- Cu2WSe4 [Pma2]: r²SCAN+D4 calculated band-gap energy 1.07 eV
- PrPdBi [F-43m]: r²SCAN+rVV10 ΔE_f -1.05 eV atom⁻¹
- Sr2CSO6 [Pm], temperature: 300: Boltzmann equation in PET-MAD, on a structure that the potential relaxed and DFT didn't mean phonon thermal conductivity κ_ph at room temperature from the Peierls-Boltzmann equation with a learned interatomic potential 1.65 W/mK, MLIP-BTE lattice thermal conductivity κ_L in the best-conducting direction at room temperature 2.08 W/mK, phonon thermal conductivity κ_ph in the direction where it is lowest, from the Boltzmann equation with an ML potential at room temperature 1.22 W/mK, max-to-min anisotropy ratio of the phonon thermal conductivity at room temperature from BTE calculations with a machine-learned force field 1.71, isotopically pure mean κ_L at room temperature (MLIP, BTE) 1.67 W/mK, mean relative phonon linewidth at room temperature (BTE, machine-learning potential) 5.1 %
- BiO [R-3m]: DFT (LDA) density 9.70 g/cm³, D(E_F) 0.18 per eV per atom
- Ni3Be2Si4 [P-3m1]: r²SCAN, from the Fermi surface average Drude plasma frequency 7.20 eV
- MgP2H2F10 [P-1]: DFT (r2SCAN) net spin moment 0.00 μB/atom
- cubic Nb3Sn, spin-unpolarized: DFT (r2SCAN) density 8.85 g/cm³, cohesive energy E_c 5.87 eV atom⁻¹, D(E_F) 1.449 per eV per atom [experiment: Nb3Sn (Cr3Si type, Pm-3n): density 8.92 g/cm³ (from X-ray cell, X-ray density)]
- Rb4BrF3 [R-3m]: DFT (r2SCAN) net spin moment 0.00 μB/atom
- Rb2Sn2O3 [R-3m]: DFT (r2SCAN) density 4.65 g/cm³, formation energy ΔE_cp relative to the most competing phases -65 meV atom⁻¹, cohesive energy E_c 3.93 eV atom⁻¹
- ordered NbPtGa0.5Al0.5 [P-4m2]: hybrid DFT (HSE06) net spin moment 0.00 μB/atom
- BiSI [Pmmn]: r²SCAN, of the electrons alone Δn 0.991, refr. index 2.996
- KI [Cmcm]: G0W0 with spin-orbit coupling calculated band-gap energy 5.90 eV [experiment: KI (rock salt, Fm-3m): band gap 6.34 eV (mostly low-temperature values)]
- W5SiB2 [I4/mcm]: DFT (r2SCAN) V/N 12.6 A^3/atom
- Cd3I5Br [Pmmn]: hybrid DFT (HSE06) calculated smallest direct gap 1.85 eV
- cubic KTaO3: DFT (r2SCAN) density 7.01 g/cm³, formation energy ΔE_cp relative to the most competing phases -86 meV atom⁻¹, cohesive energy E_c 6.39 eV atom⁻¹ [experiment: density 7.022 g/cm³ (cubic perovskite, calculated from crystal structure)]
- Ra2Pt2I [P63/mmc]: r²SCAN+rVV10 (remark: the magnetic order is undecided) net spin moment 0.04 μB/atom
- PdSb6 [R-3], spin-unpolarized: DFT (r2SCAN) ΔE_f -0.06 eV atom⁻¹
- Hf2Cd [I4/mmm]: DFT (r2SCAN) resistivity ρ at 300 K 40.9 μΩ·cm
- K2Sr2N [R-3m]: r²SCAN+rVV10 V/N 41.1 A^3/atom
- Ca2CuO3 [Immm]: rev-vdW-DF2 net spin moment 0.00 μB/atom
- AsSCl [P21/c]: HSE06+D3 ΔE_f -0.44 eV atom⁻¹
- NaBO2 [P63/m], element: Na: r²SCAN, harmonic r2SCAN frequency of the lowest optical mode at Γ (negative values denote imaginary frequencies) 79 1/cm, highest zone-centre mode frequency from r²SCAN, neglecting LO–TO splitting 1546 1/cm, lowest r2SCAN phonon frequency at zone-boundary points q = G/2 (negative if imaginary) 20 1/cm, most negative vibrational frequency with the r2SCAN meta-GGA (0 if all frequencies are real) 0 1/cm, highest phonon frequency calculated with r2SCAN 1556 1/cm, r²SCAN mean phonon frequency 530 1/cm
- Li2SmCuAs2 [P3m1]: DFT (r2SCAN) V/N 17.2 A^3/atom
- LaAu3In4 [P4/nmm]: DFT (r2SCAN) ΔE_f -0.55 eV atom⁻¹
- Sc3RuC4 [Immm]: r²SCANh ΔE_f -0.60 eV atom⁻¹
- BaPd2Te2 [I4/mmm], wavelength: 633, thickness: 10: PBE, from the optical spectrum free-carrier plasma frequency ω_p 3.80 eV
- NaTaN2 [R-3m]: DFT (r2SCAN) net spin moment 0.00 μB/atom
- YCuS2 [P21/c]: r²SCAN+rVV10 ΔE_f -1.63 eV atom⁻¹
- Y2SbI2 [P-3m1]: r²SCAN+rVV10 V/N 34.4 A^3/atom
- Na3TaS4 [I-42m]: r²SCAN+rVV10 ΔE_f -1.28 eV atom⁻¹
- K2TiO3 [Cmc21]: r²SCAN+rVV10 density 2.57 g/cm³, formation energy ΔE_cp relative to the most competing phases 51 meV atom⁻¹, cohesive energy E_c 5.20 eV atom⁻¹ [experiment: K2TiO3 (orthorhombic, Cmcm): density 3.1 g/cm³ (298 K)]
- CaSiF6 [R-3]: DFT (r2SCAN) V/N 13.6 A^3/atom